When chromium at the tin position in ilmenite CdO$_3$Sn in R$\bar{3}$ (1 in 8) is calculated with DD-r2SCANH, the theoretical occupied-unoccupied gap is 2.606 eV, the net μ$_{spin}$ per cell is 2 μ_B and the largest local spin magnetic moment μ$_{spin}$ is 2.165 μ_B.
We ran TM on NbWRuCo5 in Pmm2 and found that its mean density of states in a window of roughly ±0.4 eV centred on E$_F$ is 0.861 states/eV per atom.
When a neutral yttrium-site vacancy in rhombohedral LaPSY in R3m (52-atom cell, from the pure elements) is calculated with GGA-PBEsol, the ΔE$_f$ is 4.27 eV.
When triclinic AsCu$_2$Hf$_2$S$_7$Sc$_2$ in P1 (close pair) is calculated with PET-MAD-S 1.6 (machine-learned potential), the pair binding energy (negative = bound) is -0.723 eV.